PET-OMat-S (machine-learned potential) predicts that Pt$_3$Hg$_3$Mg$_2$ intermetallic (space group Pm) has an incompressibility of 45 GPa.